First-principles data

At the r²SCAN level, antiperovskite Dy3AlC shows a Dy 5d projected DOS at the Fermi level (states/eV per Dy atom) of 0.14, an Al 3p projected DOS at the Fermi level (states/eV per Al atom) of 0.099 and a C 2p projected DOS at the Fermi level (states/eV per C atom) of 0.052.
According to r²SCAN, ScMg2Ga3 (P4/mmm) has a density of electronic states at ε_F of 0.36 per eV per atom.
According to r²SCAN, Ce1 Pt1 Sn1 (Pnma) has a Fermi-level DOS including spin-orbit effects of 0.85 per eV per atom.
At the r²SCAN level, Ca4 Ge3 In1 (Pmm2) shows an ε_2 at 0.5 eV excluding the intraband (Drude) term of 8.2, an ε_2 at 0.75 eV excluding the intraband (Drude) term of 6.8, an ε_2 at 1 eV excluding the intraband (Drude) term of 10, an ε_2 at 1.25 eV excluding the intraband (Drude) term of 7.2, an ε_2 at 1.5 eV excluding the intraband (Drude) term of 9.3 and an ε_2 at 2 eV excluding the intraband (Drude) term of 14.
According to r²SCAN, ThAg2P2 (P-3m1) has a mean Bader effective charge Q_B of Th of 2.05 e, a mean Bader effective charge Q_B of Ag of 0.14 e and a mean Bader effective charge Q_B of P of -1.17 e.
According to r²SCAN, Ga3 Ir1 Sc8 (P63mc) has a density of electronic states at ε_F of 0.12 per eV per atom.
According to r²SCAN, C2 Hf4 In1 Tl1 (P-6m2) has a mean Bader effective charge Q_B of Hf of 1.64 e, a mean Bader effective charge Q_B of Tl of -1.00 e, a mean Bader effective charge Q_B of In of -0.93 e and a mean Bader effective charge Q_B of C of -2.32 e.
At the r²SCAN level, La2 P1 Pd4 Sb3 (P-4m2) shows an average Bader volume per La atom of 22.9 Å³, an average Bader volume per Pd atom of 20.3 Å³, an average Bader volume per Sb atom of 23.8 Å³ and an average Bader volume per P atom of 20.0 Å³.
At the r²SCAN level, Ca3BiO3Cl3 (Pnma) shows a stiffness coefficient c11 of 98.8 GPa, a stiffness coefficient c12 of 44.2 GPa, a stiffness coefficient c13 of 14.1 GPa, a stiffness coefficient c22 of 105 GPa, a stiffness coefficient c23 of 30.8 GPa and a stiffness coefficient c33 of 48.7 GPa.
At the r2SCAN+rVV10 level, Ce2 Nd1 Rb3 S6 (C2/m) shows a Nd–S nearest-neighbor distance of 2.87 Å, a Ce–S nearest-neighbor distance of 2.88 Å and a Rb–S nearest-neighbor distance of 3.34 Å.
According to r²SCAN, Y2Au4ZnSi3 (P-4m2) has an ε_2 at 0.5 eV excluding the intraband (Drude) term of 74, an ε_2 at 0.75 eV excluding the intraband (Drude) term of 39, an ε_2 at 1 eV excluding the intraband (Drude) term of 22, an ε_2 at 1.25 eV excluding the intraband (Drude) term of 17, an ε_2 at 1.5 eV excluding the intraband (Drude) term of 13 and an ε_2 at 2 eV excluding the intraband (Drude) term of 13.
According to r²SCAN, Ba2Rh5Ga4 (Fmmm) has a number of 4p electrons per gallium atom in filled states of 2.1 and a barycentre of the filled part of the Ga 4p band referenced to the Fermi energy of -2.76 eV.